According to r2SCAN, InGaZnO4 (R3m) with P on 11.1% of the Zn sites (1.4×10²¹ cm⁻³) (crystal with Ga and Zn in separate layers, periodic array of neutral dopants, at the undoped r2SCAN lattice, site symmetry m, no spin-orbit coupling) (remark: not checked against measurements; the host is distorted throughout the cell; another form is close in energy, and other methods may prefer it) has a host-core-aligned shift of the conduction band minimum (CBM) with doping of 0.351 eV, an unfolded weight at the conduction band edge Ec of 57 % and a projection of the CBM state onto P of 13 %.

At the HSE06 on r2SCAN geometries level, an O atom (bonded to 3 In and 1 Zn; 3.28 Å from the defect) at an O vacancy holding one H (charge +1; as H on metal; the missing O was bonded to 3 In and 1 Zn; nearest metals Zn at 2.0 Å, In at 2.3 Å, In at 2.4 Å, In at 2.8 Å and In at 2.8 Å) in amorphous In-Ga-Zn oxide (In:Ga:Zn = 5:1:6) (remark: such values missed their lab check; a learned potential made the glass) shows an oxygen-17 quadrupolar coupling C_Q of -1.94 MHz.

At the RPBE on r2SCAN geometries level, Ru substituting for Al (RuAl) in cubic intermetallic Mo3Al (space group Pm-3n, no. 223) (element-rich limits at μi = μi(pure element) or where a vacancy formation energy reaches zero, other compounds neglected) (remark: not checked against measurements) shows a solution energy of Ru under Mo-rich conditions, relative to bulk Ru of 0.60 eV and a solution energy of Ru under Al-rich conditions, relative to bulk Ru of 1.53 eV.

According to PBEsol, an isolated Al adatom on strained Ti(0001) (in-plane εxx = εyy = −1.5%) (remark: the program warned about an electronic state) has a d_min(adatom–Ti) at the saddle point of the lowest-energy hopping path of 2.45 Å, an adatom z coordinate at the saddle point of the easiest hop, with the clean surface's topmost atom at z = 0 of 1.94 Å and a magnitude of the adatom's Hirshfeld spin moment at the transition state of the lowest-barrier hop of 0.01 Bohr magnetons.

According to PBEsol + defect scattering theory, interstitial O next to a vacancy of Zr in Zr2Si (space group I4/mcm) (remark: not checked against measurements) has a direction-averaged residual resistivity per atomic percent in the dilute limit of 68.1 μΩ cm per at.%.

At the rev-vdW-DF2 level, the band of the Hf-O stretch of O bonded to three Hf (mixed with the antisymmetric Hf-O stretch of OH bonded to two Hf; antisymmetric Hf-O stretch of O bonded to three Hf; the higher in wavenumber of 2 such; one mode per cell) at the reacting site after the step O-H* + O-HfCl3* → (O)2HfCl2* + HCl (earlier: HfCl4 binds at O-H and loses Cl as HCl; one surface proton had also moved) on hydroxylated monoclinic HfO2(001), with 7.6 bridging OH per nm² (1.1 nm² cell) (remark: not checked against measurements; the product may have lower forms; less sure, as it couples to atoms that were held) shows an IR band intensity per simulation cell (electric field along the surface normal) of 5.0 km/mol.

At the HSE06 + transition-state theory with r2SCAN prefactors level, H at an interstitial site in amorphous In-Ga-Zn oxide (In:Ga:Zn = 1:4:1 at. ratio) (independent structural model 6 with 174 atoms) (remark: a learned potential made the glass; the activation energy is too high, to judge by measurements) shows a log10 D_eff [cm²/s] (T = 100 °C, EF = CBM, trapping at q = -1) of -19.3, a log10 D_eff [cm²/s] (T = 200 °C, EF = CBM, trapping at q = -1) of -15.4, a log10 D_eff [cm²/s] (T = 300 °C, EF = CBM, trapping at q = -1) of -12.9 and a log10 D_eff [cm²/s] (T = 400 °C, EF = CBM, trapping at q = -1) of -11.2.

According to B3LYP-D4/C-PCM, the third transition state of the W-O cleavage reaction in the aqueous etching of WO3 by H3PO4 (modeled with the WO2(OH)-OWO2OH cluster) (no further explicit waters, etchant at 1 mol/L, a path on which the metal first binds the new group; at this point: W-O breaks) has a r(W–O_leaving) of 3.088 Å and a magnitude of the imaginary vibrational frequency of 78 cm⁻¹.

According to PBEsol, the band of the bend of OH bonded to Si (one mode per cell) at the reacting site after the step O-H* + Ir(EtCp)(cod) → O-Ir(cod)* + EtCpH (cod = 1,5-cyclooctadiene) on α-cristobalite SiO2(101) slab bearing 4.9 single silanols (≡Si-OH) per square nanometer of surface (cell covering 1.6 square nanometres) (remark: such values missed their lab check in r2SCAN+rVV10; another conformer than in r2SCAN+rVV10; the product may have lower forms) has a harmonic vibrational wavenumber ν̃ of 1070 cm⁻¹.

According to r2SCAN on r2SCAN+rVV10 geometries, 2H-MoS2:Re (P63/mmc, [Re] = 7.7×10²⁰ cm⁻³, 4.17% of Mo sites) (bulk layered host at its undoped r2SCAN+rVV10 lattice constants, regularly spaced neutral dopants, without spin-orbit effects) (remark: not checked against measurements; the sampled k-points may miss some valleys) has a Fermi level position above the CBM (pristine host, same electron density, compensating jellium) of 0.106 eV.

At the HSE06 on r2SCAN geometries level, an O atom (neighbours Ga at 1.83 Å (which has 4 O), Zn at 1.97 Å (3 O), In at 2.13 Å (4 O); 2.75 Å from the defect) at an O vacancy (charge 0; the missing O was bonded to 2 In and 1 Zn; nearest metals In at 1.7 Å, In at 1.9 Å, Zn at 2.0 Å, Zn at 2.9 Å and Ga at 3.6 Å) in amorphous In-Ga-Zn oxide (In:Ga:Zn = 2:1:2) (remark: such values missed their lab check; a learned potential made the glass; the sign means little, as η is near 1) shows an oxygen-17 quadrupolar coupling C_Q of -5.27 MHz and an electric-field-gradient (EFG) asymmetry η of 0.93.

At the HSE06-D3(BJ) on r2SCAN+rVV10 geometries level, one Br atom on free-standing graphene with a Stone-Wales defect (at the transition state for passing through) (remark: bonds of the sheet break open) shows a magnetic moment from the integrated net spin density of 1 Bohr magnetons.

According to PBEsol on HSE06 geometries, Hg substituting for Si (HgSi) in zincblende SiGe (an ordered alloy, charge 0, spin 1, about C3v symmetry, nucleus: Ge with 3 Si at 2.37 Å and 1 Hg at 2.49 Å, 4.23 Å from the atom with the most spin) (remark: the ground state is unsure; the isotropic part lacks core polarization) has an a_iso(⁷³Ge) of 2.99 MHz and a uniaxial part (A∥ − A_iso)/2 of the Ge-73 hyperfine tensor of 0.38 MHz.

At the DD-PBE0 on HSE06 geometries level, the As–B complex (AsSi–BC) in 4H-SiC (space group P63mc, no. 186) (4H polytype, charge +1, spin 1/2, on the quasi-cubic site of C and the quasi-cubic site of Si, about C1 symmetry, nucleus: Si with 4 C at 1.88 to 1.90 Å, 4.75 Å from the atom with the most spin) (remark: probably depends on the cell's size; rough, as it's sensitive to the k-mesh; the isotropic part lacks core polarization) shows a Fermi-contact hyperfine coupling a for silicon-29 of 9.46 MHz and a silicon-29 dipolar hyperfine coupling constant (A∥ − A_iso)/2 of -3.07 MHz.

According to HSE06-D3(BJ)//r2SCAN+rVV10 with a CCSD(T) cluster correction, the etch step (*N)SiCl3 + HCl(g) + H2O(g) → *NH + H2O(g) + SiCl4(g) (HCl breaking the last Si-N back bond, with H2O as the proton's relay; once the site has reacted with 2 HCl) on β-Si3N4(0001) with a mixed termination of 6.0 NH and 6.0 Cl per nm² (computational cell spanning 1.50 nm² in the surface plane) (remark: r2SCAN+rVV10 missed its lab check on barriers; includes the strain of a crowded layer) has an activation barrier relative to the adsorbed reactants of 1.81 eV, a ΔE‡ measured from the separated reactants of 1.25 eV, a ΔE‡_rev (adsorbed products → TS) of 2.97 eV and a maximum energy increase from any state to any later state along the reaction path, counting desorption of 1.81 eV.

At the r2SCAN level, an O atom (bonded to 2 In and 1 Ga; 3.16 Å from the defect) at an O vacancy (charge +2; the missing O was bonded to 1 In and 2 Ga; nearest metals Ga at 2.6 Å, In at 2.7 Å, In at 2.9 Å, Ga at 2.9 Å and Ga at 3.5 Å) in amorphous In-Ga oxide (In:Ga = 2:1) (remark: not checked against measurements; a learned potential made the glass; includes a lasting rearrangement of the glass; without the cell's charged background, about 0.2 eV higher per unit of positive charge; with the core hole its sign may differ) shows an initial-state chemical shift of the O 1s binding energy from its mean in the defect-free film of -0.23 eV and an initial-state ΔBE(O 1s) vs. the same atom without the defect of -0.24 eV.

At the HISS level, the Be–vacancy complex (BeAl–VN) in aluminum nitride AlN (spin magnetic moments of 0 and 1 μB in charge states +2 and +1, respectively) shows a total mass-weighted distortion ΔQ (+2/+1) of 2.93 amu^½ Å and a largest atomic displacement between the +2 and +1 charge states of 0.37 Å.

According to r2SCAN+rVV10//rev-vdW-DF2, the reaction acac* → CH3C(CH)O* + CH3CO* on Al/Ru-terminated RuAl(110) (acac: acetylacetonate) (remark: not checked against measurements; the slab's lower magnetic state isn't used) has a reaction energy relative to isolated adsorbed species, without coadsorbate interactions of -0.51 eV.

According to r2SCAN-D4/SMD//B3LYP-D4, aqueous H2O2/HF oxidation of the Si-H bond, with Si(SiH3)3-H as a cluster model of silicon (3 more explicit waters, c(etchant) = 1 mol/L, etchant preassembled, oxidation in one step) (remark: this method missed its lab check) has an activation free energy ΔG‡ with respect to the isolated reactants for Si–H/O–O cleavage and Si–O/H–O formation with 4 H transferred at 25 °C of 103.9 kJ/mol.

At the r2SCAN level, N on O's site in amorphous In-Zn oxide (In:Zn = 1:2) (at an O site originally bonded to Zn at 2.00 Å, In at 2.08 Å, Zn at 2.09 Å, In at 2.09 Å) (remark: a learned potential made the glass; not checked against measurements, and a related check on crystals missed; the RPA puts such levels lower in energy; one site in one model; may include the glass's own relaxation; a lower form of another sort isn't counted) shows a (-/+) transition level below the conduction band of 0.03 eV.

According to ωB97X-D3(BJ), TS(RuCl4 + SiHCl3 → Ru(SiCl3)Cl3 + HCl, gas-phase silylation) (singlet reaction channel) has a magnitude of the imaginary vibrational frequency of 408 cm⁻¹, a length of the additional Ru-Cl bond between the two reactants of 2.74 Å, a Mayer bond index of the additional Ru–Cl bond joining the two reactants of 0.28, a length of the additional Ru-H bond between the two reactants of 1.60 Å, a Mayer bond index of the additional Ru–H bond joining the two reactants of 0.54 and a net charge of the first reactant fragment from Hirshfeld population analysis of -0.26 e.

At the rev-vdW-DF2 level, atomic Cl adsorbed on Ni/Si-terminated NiSi(111) precovered with 1.9 Me-amd per nm² (1.54 nm² cell, Me-amd: N,N'-dimethylacetamidinate) (remark: this method missed its lab check on clean surfaces; the layer rearranges into a higher form than its reference, and a lower one may exist; the search may have missed a lower arrangement of the layer; the clean surface's cell may differ in width) shows a ΔΔE_ads vs. clean surface (positive = weaker binding) of 0.12 eV.

According to harmonic transition-state theory on RPBE//rev-vdW-DF2, the decomposition of surface-bound RhCl3 to surface-bound RhCl2 and Cl on Rh(111) with 9.9 coadsorbed Si atoms per nm² (1.01 nm² of surface per periodic cell) (remark: a bond is so stretched that an adsorbate may be little more than its pieces; it may split as it lands; may be too fast, as any rise to the separated fragments isn't counted) has a 200 °C forward rate constant, log10(k/s⁻¹) of 10.5, a 300 °C forward rate constant, log10(k/s⁻¹) of 10.8 and a 400 °C forward rate constant, log10(k/s⁻¹) of 11.1.

At the r2SCAN+rVV10 level, the etch reaction PbF2(s) + 2 HCOOH(g) → Pb(HCOO)2(g) + 2 HF(g) of bulk PbF2 (space group Fm-3m) shows an energy of the overall reaction per atom removed of 2.10 eV.

According to r2SCAN+rVV10, a ferroelectric o-phase (Pca21) Hf0.5Zr0.5O2 (001) layer between two grounded Ti-terminated TiN (111) contacts (8 cation planes thick, ordered alloy, rock-salt TiN strained to fit the film, abrupt single-domain model, polarization counted from cubic fluorite, with Ta in place of the metal of the electrode's first plane at its top interface, at the top electrode) (remark: this method missed its lab check; includes any change in the interface's bonding) has a Φn(P away from electrode) − Φn(P toward electrode) of -0.35 eV and an effective screening length of -0.029 Å.

At the ωB97M-V/C-PCM//B3LYP-D4 level, OH⁻-mediated Si–N bond scission in the SiCN model cluster SiF3-N(CH3)2 in water (extra explicit waters: 3, etchant: 1 M, mechanism: associative) (remark: this method missed its lab check; the change with temperature is unreliable; ωB97M-V's Si-N barriers are far below those from measured etch rates) shows a common logarithm of the transition-state theory (TST) rate per bond per second in 1 molar etchant at 80 °C of 4.5.

At the transition-state theory on r2SCAN+rVV10 level, the reaction Te-O + NH3 → Te-NH2 + H-O of one molecule with one Te-O bond in amorphous TeO2 (at one 1.95 Å bond picked for a low transition state, with the attacked Te bonded to 4 O, and the leaving O to 2 Te at an angle of 134° to the bond) (remark: not checked against measurements; a learned potential made the glass; leaves out any barrier to the bond's final parting; no tunnelling or back reaction) shows a decadic logarithm of the kinetic prefactor in s⁻¹ with the zero-point vibrational term at 25 °C of 15.3, a log10 of the rate constant in s⁻¹ from the pre-reaction complex at 400 °C of 9.9, a log10 per-bond rate (s⁻¹, equilibrated with 1 bar of gas, 400 °C) of 0.4, a decadic logarithm of the kinetic prefactor in s⁻¹ with the zero-point vibrational term at 400 °C of 14.2, a log10 of the rate constant in s⁻¹ from the pre-reaction complex at 900 °C of 11.4 and a log10 per-bond rate (s⁻¹, equilibrated with 1 bar of gas, 900 °C) of 2.5.

At the r2SCAN+rVV10 level, the etch step (*Ge)2GeF2 + Cl(g) → (*Ge)GeClF2 + *Ge• (Cl• breaking the Ge-Ge back bond; once the site has reacted with 1 F2) on Ge(111):F with one F per top Ge (simulation cell with a 1.25 nm² cross-section parallel to the surface) (remark: not checked against measurements; an adsorbed atom starts beneath the surface; the path was followed in a higher electronic state; without the halogen atom's spin-orbit coupling) shows a reaction energy from the separated reactants to the product of -2.03 eV.

According to r2SCAN on r2SCAN+rVV10 geometries, the reaction Si-O + CH3OH → Si-OCH3 + H-O of one molecule with one Si-O bond in Si42C10O64 model of amorphous silicon oxycarbide containing 9 at.% carbon and no hydrogen (single 1.67 Å bond picked for low TS energy, attacked Si 4-fold coordinated by O, leaving O 2-fold coordinated by Si, bond angle at that O 158°) (remark: the same calculation in r2SCAN+rVV10 missed its lab check on reaction energies; the glass is a bond-switching model) has a reaction energy relative to the gas-phase molecule and the pristine glass (negative = exothermic) of -1.03 eV.

At the LDA level, ZnO:S (wurtzite, 8.33% of anion sites substituted) (fully relaxed Zn48O44S4 supercell) (remark: the same calculation in r2SCAN+rVV10 missed its lab check) shows an ordinary component of the high-frequency dielectric tensor, E ⊥ c of 5.15 and an electronic dielectric constant along [0001] of 5.32.

At the RPBE level, F diffusion in the Ru bulk (remark: the same calculation in r2SCAN missed its lab check) shows a Q = E_f + Em (E_f = 0 if no defect must form) of 1.95 eV.

According to r2SCAN, MgZnO2 (Pmc21) with Ga on 3.12% of the Zn sites (6.6×10²⁰ cm⁻³) (ordered alloy, periodic array of neutral dopants, at the undoped r2SCAN lattice, no spin-orbit coupling) (remark: the same calculation in HSE06 missed its lab check) has a calculated host band gap change from the same number of free electrons alone (jellium countercharge, no dopant atoms) of -0.014 eV, an increase in the absorption threshold energy on adding the same number of electrons to the undoped host in jellium of 0.747 eV, an optical effective mass of the undoped host with the same number of electrons added in a jellium background of 0.438 m_e and an unscreened plasma energy ħω_p of the undoped host at the same electron density in jellium of 1.44 eV.